Task: estimate the HSE result for BiNiV2O8 in P-3m1.
Answer: computed direct gap Eg^dir 1.73 eV and computed E_gap with SO coupling 0.95 eV

Q: What does r²SCAN+U give for Mn7F18 in P-1?
A: The stiffness matrix element C45 is 2.1 GPa, the stiffness matrix element C46 is -2.8 GPa and the stiffness matrix element C56 is 2.7 GPa.

Task: estimate the r²SCAN result for NiCoSc in Imma.
Answer: saturation magnetic polarisation Js 0.31 T and Fermi-level spin polarization -44 %

Task: estimate the r²SCAN result for InRuMg2 in Imm2.
Answer: ε1 at 633 nm 9.1 and optical dielectric constant (imaginary part, 633 nm) 17

Task: estimate the r²SCAN result for PdNi2Ta in I4/mmm.
Answer: bulk elastic modulus 236 GPa

Task: estimate the r²SCAN result for PtCoMg4La2 in Amm2.
Answer: average La Bader charge 1.11 e, average Mg Bader charge 0.98 e, average Co Bader charge -2.88 e and average Pt Bader charge -3.28 e

Task: estimate the r²SCAN+rVV10 result for SrK6I8 in Fm-3m.
Answer: average K Bader charge 0.83 e, average Sr Bader charge 1.54 e and average I Bader charge -0.81 e

Q: What does r²SCAN+U give for Np4SrO12 in C2/m?
A: The volume is 17 Å^3/atom.

Q: What does r²SCAN give for Be2CuPd3 in P4/mmm?
A: The density of states at the Fermi energy is 0.23 per eV per atom.

Task: estimate the r²SCAN result for Au3YCa2 in Cmmm.
Answer: spectral extent of optical hyperbolicity 0.00 eV and mean imaginary part of the interband dielectric function from 800 to 2500 nm 24

Task: estimate the r²SCAN result for In3Zn2Y3 in Cmcm.
Answer: net magnetization 0.1 μ_B/atom

Q: What does r²SCAN give for TlRuAcH6 in P3m1?
A: The energy above the ground-state hull is 0.0 meV per atom, the cohesive energy (E_coh) is 3.24 eV per atom, the D_calc is 8.52 g/cc and the formation energy E_f calculated with spin–orbit coupling (SOC) is -0.351 eV per atom.

Q: What does r²SCAN give for IrCoGe in Pnma?
A: The closest Co–Ge contact distance is 2.46 Å and the closest Ir–Ge contact distance is 2.48 Å.

Task: estimate the r²SCAN result for PtCrV2N in P4/mmm.
Answer: V atomic magnetic moment μ(V) -0.97 Bohr magnetons, Cr atomic magnetic moment μ(Cr) 2.14 Bohr magnetons, Pt atomic magnetic moment μ(Pt) -0.04 Bohr magnetons and N atomic magnetic moment μ(N) 0.06 Bohr magnetons

Task: estimate the r²SCAN result for SnZnSc4O in Cmcm.
Answer: R at λ = 450 nm 42 %, R at λ = 550 nm 47 %, R at λ = 633 nm 49 % and R at λ = 650 nm 49 %

Task: estimate the r²SCAN result for NbRhZn in P-62m.
Answer: partial DOS of Nb 4d states at EF per eV and Nb atom 1.34, partial DOS of Rh 4d states at EF per eV and Rh atom 0.49 and partial DOS of Zn 3d states at EF per eV and Zn atom 0.021